First-principles data

CaO₂ [#33] | DFT (r2SCAN) (remark: signs depend on the cell's orientation) | piezoelectric stress coefficient (e15) -0.02 C/m² | piezoelectric stress coefficient (e24) -0.12 C/m² | piezoelectric stress coefficient (e31) -0.04 C/m² | piezoelectric stress coefficient (e32) -0.03 C/m² | piezoelectric stress coefficient (e33) -0.29 C/m²